DFT results

- film of InP(110) on ScTaO$_4$(110): r²SCAN+rVV10 work of separation (WoS) 0.587 J/m², minimum atom–atom distance between film and substrate 2.09 Å, interface dipole 0.481 eV
- TiAl(101) bonded to baddeleyite-structured ZrO$_2$($\bar{1}$11): r²SCAN+rVV10 (remark: this method failed a lab check: a work of adhesion's change between two substrates) interfacial cleavage energy 1.57 J/m², interfacial work of adhesion (bounded above by 2γ of the metal) 1.57 J/m², angle of contact 104 °
- P-62m CaP(10-10) on R-3m Sr3V2O8(01-12): r²SCAN+rVV10 work of separation (WoS) 1.35 J/m², minimum atom–atom distance between film and substrate 2.31 Å, interface dipole 0.757 eV
- film of GdTaO$_4$(001) on ferroelectric orthorhombic HfO$_2$(210): r²SCAN+rVV10 work of separation (WoS) 1.79 J/m², minimum atom–atom distance between film and substrate 2.09 Å, interface dipole -0.204 eV
- Fm-3m Cu(100) on P-43m Cu3NbS4(100): r²SCAN+rVV10 (remark: this method failed a lab check: work of separation) work of separation (WoS) 1.10 J/m²
- P63/mmc Ru(0001) on R32 Ni3S2(10-11), fit 3: r²SCAN+rVV10 work of separation (WoS) 2.93 J/m², minimum atom–atom distance between film and substrate 2.27 Å, work function difference (Ru minus Ni$_3$S$_2$) 0.285 eV
- P42/mnm RuO2(100) on Im-3m W(110): r²SCAN+rVV10 work of separation (WoS) 4.94 J/m², minimum atom–atom distance between film and substrate 2.04 Å, work function difference (RuO$_2$ minus W) 0.789 eV
- film of HfN(100) on bcc W(100), fit 2: r²SCAN+rVV10 work of separation (WoS) 3.19 J/m², minimum atom–atom distance between film and substrate 2.49 Å, work function difference (HfN minus W) -2.07 eV
- film of ScAl$_3$(111) on LiNbO$_2$(0001): r²SCAN+rVV10 (remark: this method failed a lab check: work of separation) work of separation (WoS) 0.825 J/m²
- film of TiSi$_2$(111) (Fddd) on Ru(0001): r²SCAN+rVV10 work of separation (WoS) 4.15 J/m², minimum atom–atom distance between film and substrate 2.24 Å, work function difference (TiSi$_2$ minus Ru) -0.566 eV
- film of Tm(0001) on Lu(0001): r²SCAN+rVV10 work of separation (WoS) 2.83 J/m², minimum atom–atom distance between film and substrate 3.41 Å, work function difference (Tm minus Lu) -0.0863 eV
- I4/mcm KInTe2(211) on R-3 SbI3(10-11): r²SCAN+rVV10 work of separation (WoS) 0.325 J/m², minimum atom–atom distance between film and substrate 2.93 Å, interface dipole -0.595 eV
- P-4m2 Si3Ge(110) [diamond structure (100)] on Pnma Sr2Sn(001), fit 2: r²SCAN+rVV10 work of separation (WoS) 1.41 J/m², minimum atom–atom distance between film and substrate 2.55 Å, interface dipole 2.09 eV
- film of PrH$_2$(111) on bcc W(111): r²SCAN+rVV10 work of separation (WoS) 2.44 J/m², minimum atom–atom distance between film and substrate 1.88 Å, work function difference (PrH$_2$ minus W) -1.32 eV
- film of Nb$_2$O$_5$(001) on AgCu$_2$PS$_4$(010): r²SCAN+rVV10 work of separation (WoS) 0.454 J/m², minimum atom–atom distance between film and substrate 2.02 Å, interface dipole 0.276 eV
- film of InGaO$_3$(10$\bar{1}$2) on MgSe$_2$(100): r²SCAN+rVV10 work of separation (WoS) 1.11 J/m², minimum atom–atom distance between film and substrate 1.92 Å, interface dipole 0.524 eV
- film of Ag(100) on Sr$_3$P$_4$(010): r²SCAN+rVV10 (remark: this method failed a lab check: work of separation) work of separation (WoS) 0.971 J/m²
- film of TiAlN$_2$(001) [rock salt (100)] on RhTe(10$\bar{1}$0): r²SCAN+rVV10 work of separation (WoS) 1.41 J/m², minimum atom–atom distance between film and substrate 2.28 Å, work function difference (TiAlN$_2$ minus RhTe) -3.09 eV
- film of Hf$_5$Te$_4$(110) on K(100): r²SCAN+rVV10 work of separation (WoS) 0.428 J/m², minimum atom–atom distance between film and substrate 3.36 Å, work function difference (Hf$_5$Te$_4$ minus K) 1.27 eV
- I4/mmm In(110) on P63/m Nb3Te4(10-10), fit 2: r²SCAN+rVV10 work of separation (WoS) 1.18 J/m², minimum atom–atom distance between film and substrate 2.88 Å
- film of KO(110) on NiF$_2$(100): r²SCAN+rVV10 work of separation (WoS) 0.902 J/m², minimum atom–atom distance between film and substrate 2.04 Å, interface dipole -3.80 eV
- R-3m CuInO2(01-12) on P63mc InN(10-10): r²SCAN+rVV10 work of separation (WoS) 1.53 J/m², minimum atom–atom distance between film and substrate 1.90 Å, interface dipole 0.111 eV
- film of LiTa$_3$O$_8$(110) on ZnTe(110): r²SCAN+rVV10 work of separation (WoS) 0.327 J/m², minimum atom–atom distance between film and substrate 2.00 Å, interface dipole 0.283 eV
- film of PtSi(011) on Ba$_2$PdF$_6$(111): r²SCAN+rVV10 (remark: this method failed a lab check: work of separation) work of separation (WoS) 0.901 J/m²